Computed values

Calculations on IrRu (C2/m) with SevenNet-0 (machine-learned potential) yield a maximum phonon frequency at Γ (simulation cell) of 129.8 1/cm and an enthalpy of mixing ΔH_mix with respect to pure P63/mmc ruthenium and P63/mmc iridium of -37.53 meV per atom.
Calculations on ordered GaTa0.5Nb0.5O4 (Cm) with DFT (r2SCAN) yield a maximum phonon frequency at Γ (simulation cell) of 934.4 1/cm and an E_mix (ref. GaNbO4 and GaTaO4, both C2/m) of 0.165 meV per atom.